Computed values

Task: estimate the r2SCAN meta-GGA result for Er2SiO5 (P21/c).
Answer: rms displacement along one axis at 298 K (Er) 0.065 Å, rms displacement along one axis at 298 K (Si) 0.061 Å and rms displacement along one axis at 298 K (O) 0.081 Å

Task: estimate the r2SCAN meta-GGA result for Hf<sub>3</sub>GeO<sub>8</sub> (P-43m).
Answer: rms displacement along one axis at 298 K (Hf) 0.054 Å, rms displacement along one axis at 298 K (Ge) 0.055 Å and rms displacement along one axis at 298 K (O) 0.069 Å